We ran transition-state theory on optB88-vdW//r²SCAN+rVV10 on MoO2Cl2 adsorbed on bare cubic TaN(100), distorted (1.54 nm² cell, gas at 10 Pa) (remark: not checked against measurements; its electronic state is in doubt; the ideal slab's distortion is peculiar to this cell) and found that its log10(equilibrium coverage) of the molecularly adsorbed species at 250 °C, as a fraction of sites and with reactions neglected is 0.0.
We ran PBE0-D3(BJ)/SMD//B3LYP-D4 on the aqueous cleavage of the Si-O bond of Si(OSiH3)2(CH3)-OSiH3 (a cluster model of a low-k organosilicate) by NH2OH (by its O) (3 further explicit waters, etchant at 1 mol/L, associative path) (remark: this method missed its lab check; the change with temperature is unreliable) and found that its decadic logarithm of the Eyring–Polanyi rate per bond in s⁻¹ at 80 °C with etchant at 1 mol dm⁻³ is -2.7.
When oxygen vacancy in amorphous In–Ga–O (In:Ga = 1:2) (mean over sites, Fermi level at the conduction band minimum, against ½O2) is calculated with HISS (remark: a learned potential made the glass; not checked against measurements), the ΔEf (charge +2) is 4.87 eV.
We ran LAK on r²SCAN geometries on an In atom (neighbours O at 2.09, 2.11, 2.13 and 2.13 Å; nearest metal Ga at 3.39 Å; 2.12 Å from the defect) at an O vacancy (charge +1; the missing O was bonded to 3 In; nearest metals In at 2.1 Å, In at 2.1 Å, In at 2.1 Å, Ga at 3.5 Å and In at 3.8 Å) in amorphous multicomponent oxide with In, Ga and Zn cations in a mole ratio of 3:1:1 (remark: a learned potential made the glass; this form is never the stable one in HSE06) and found that its integrated s spin density within the atom's PAW sphere is 0.016 electrons, its p-projected spin density integrated over the atomic PAW sphere is 0.017 electrons and its d-projected spin population within the atomic PAW sphere is 0.008 electrons.